First-principles data

| crystal | space group | case | theory | result |
|---|---|---|---|---|
| SnF4 (tin tetrafluoride) | No. 141 | 119Sn nuclear gamma resonance (NGR) spectrum | r2SCAN meta-GGA | isomer shift against CaSnO3 or SnO2 (Sn) -0.32 mm/s; quadrupole splitting (Sn) -1.24 mm/s; field gradient Vzz (Sn) 14.9 ×10²¹ V/m²; field gradient's asymmetry (Sn) 0.00 |
| Mg2NbPt3Bi3 | No. 9 | - | r2SCAN meta-GGA | electrons per atom (filled shells, Bi 6p) 3.7; band centre from the Fermi level (filled shells, Bi 6p) -3.72 eV |
| Mg17IrAl11 | No. 8 | - | r2SCAN meta-GGA | states at Fermi level with spin-orbit coupling 0.32 per eV per atom; cohesive energy with spin-orbit coupling 2.67 eV/atom |
| TbPd2Si | Pnma | - | r2SCAN meta-GGA | shear modulus 51.0 GPa; Young's modulus 136 GPa; Poisson ratio 0.33; density 9.46 g/cm³; hydrostatic bulk modulus 136 GPa; universal anisotropy index 0.18 |
| TlBe2(BO3)F2 | No. 155 | - | r2SCAN meta-GGA | elastic constant (C11) 229 GPa; elastic constant (C12) 67.4 GPa; elastic constant (C13) 26.8 GPa; elastic constant (C33) 38.4 GPa; elastic constant (C44) 19.4 GPa; elastic constant (C14) 8.6 GPa |
| Lu3PtAl3Si2 | No. 189 | - | r2SCAN meta-GGA | states at the Fermi level per eV per atom of its element (Lu 5d) 0.50; states at the Fermi level per eV per atom of its element (Lu 4f) 0.003; states at the Fermi level per eV per atom of its element (Pt 5d) 0.27; states at the Fermi level per eV per atom of its element (Al 3p) 0.23; states at the Fermi level per eV per atom of its element (Si 3p) 0.15 |
| CsHgCl2 | I4/mmm | - | r²SCAN+rVV10 | field gradient Vzz (Cs) -4.20 ×10²¹ V/m²; field gradient's asymmetry (Cs) 0.65; quadrupole coupling size (Cs) 0.349 MHz; highest NQR line (Cs) 0.071 MHz; field gradient Vzz (Cl) 12.3 ×10²¹ V/m²; field gradient's asymmetry (Cl) 0.14 |
| Pt2AuZn7 | No. 156 | - | r2SCAN meta-GGA | calculated band gap with spin-orbit coupling 0.00 eV |
| zinc-blende ZnSe | F-43m | - | r²SCAN with spin–orbit coupling | valence split off energy 0.37 eV; valence spin splitting 0.00 meV; conduction spin splitting 0.00 meV |
| Nb2CuGa | No. 123 | - | r2SCAN meta-GGA | mean Bader charge (Nb) 0.66 e; mean Bader charge (Cu) -0.69 e; mean Bader charge (Ga) -0.63 e |
| SrCa4P8 | No. 12 | - | r²SCAN shifted to the HSE06 gap | calculated onset above band gap 0.32 eV; onset of direct absorption at 10 per μm 2.54 eV; direct absorption at 589 nm 0.45 per μm; efficiency of an ideal solar cell 0.5 μm thick by direct absorption 17.1 % |
| TaNbAu | No. 11 | - | r2SCAN meta-GGA | mean Bader charge (Ta) 0.21 e; mean Bader charge (Nb) 0.71 e; mean Bader charge (Au) -0.93 e |
| Pd5Se | No. 12 | - | r2SCAN meta-GGA | mean interband ε2 from 800 to 2500 nm 46 |
| Sn4AsSeS2 | P2/m | - | r²SCAN+rVV10 | resistivity times mean free path along worst axis 25.2 ×10⁻¹⁶ Ω m² |
| Pd12Cu3Ga | No. 123 | - | r2SCAN meta-GGA | absorption of a small sphere in water (400 to 700 nm) 18 μm²/μm³; absorption of a small sphere in water (700 to 1350 nm) 3.7 μm²/μm³ |
| Ni6GeSe2 | No. 107 | - | r2SCAN meta-GGA | magnetic moment 0.01 μB/atom |
| Ni14CuIn | Amm2 | - | r2SCAN meta-GGA | mean Bader charge (Ni) -0.03 e; mean Bader charge (Cu) -0.03 e; mean Bader charge (In) 0.52 e |
| Nb2NiRh | No. 123 | - | r2SCAN meta-GGA | interband ε2 (0.5 eV) 65; interband ε2 (0.75 eV) 40; interband ε2 (1 eV) 41; interband ε2 (1.25 eV) 41; interband ε2 (1.5 eV) 42; interband ε2 (2 eV) 31 |
| La3NiPd2 | P21/m | - | r2SCAN meta-GGA | reflectance (450 nm) 48 %; reflectance (550 nm) 54 %; reflectance (633 nm) 57 %; reflectance (650 nm) 57 % |
| Ba3SrSb2O9 | No. 164 | - | r2SCAN meta-GGA | hole mass (in the ab plane) 2.3 m_e; hole mass (along c) 3.3 m_e |
| CaHfZn17 | No. 160 | - | r2SCAN meta-GGA | formation energy -0.17 eV/atom |
| Sc2Cd2C | No. 166 | - | r2SCAN meta-GGA | states at the Fermi level per eV per atom of its element (Sc 3d) 0.82; states at the Fermi level per eV per atom of its element (Cd 4d) 0.006; states at the Fermi level per eV per atom of its element (C 2p) 0.061 |
| Er2Au2In | No. 127 | - | r2SCAN meta-GGA | elastic constant (C11) 137 GPa; elastic constant (C12) 77.3 GPa; elastic constant (C13) 76.4 GPa; elastic constant (C33) 120 GPa; elastic constant (C44) 50.2 GPa; elastic constant (C66) 44.1 GPa |
| BaAg2SiSe4 | No. 23 | - | r²SCAN+rVV10 | formation energy -0.92 eV/atom |
| MnSiO3 (manganese metasilicate) | No. 15 | - | r²SCAN+U | electron effective mass 0.47 m_e |
| CuCd2GaSe4 | No. 121 | - | HSE06 hybrid DFT | calculated band gap 1.37 eV |
| BaZn2Ge2 | No. 129 | - | r2SCAN meta-GGA | field gradient Vzz (Ba) 3.69 ×10²¹ V/m²; field gradient's asymmetry (Ba) 0.00; quadrupole coupling size (Ba) 21.0 MHz; highest NQR line (Ba) 10.5 MHz |
| HfGeS | No. 129 | - | r2SCAN meta-GGA | elastic constant (C11) 246 GPa; elastic constant (C12) 74.2 GPa; elastic constant (C13) 76.1 GPa; elastic constant (C33) 257 GPa; elastic constant (C44) 81.4 GPa; elastic constant (C66) 114 GPa |
| TmSeF | No. 62 | - | r²SCAN shifted to the HSE06 gap | refractive index at 589 nm (along a) 2.42; refractive index at 589 nm (along b) 2.17; refractive index at 589 nm (along c) 2.22 |
| Y2RhGeSi | No. 12 | - | r2SCAN meta-GGA | magnetisation 0.059 T; spin polarisation at Fermi level 20 % |
| SrMgZn2Ga | I4mm | - | r2SCAN meta-GGA | field gradient Vzz (Ga) 4.08 ×10²¹ V/m²; field gradient's asymmetry (Ga) 0.00; quadrupole coupling size (Ga) 16.9 MHz; highest NQR line (Ga) 8.43 MHz |
| Ag3SiF8 | C222 | - | r2SCAN meta-GGA | resistivity times mean free path along worst axis 921 ×10⁻¹⁶ Ω m²; spin polarisation of current -100 % |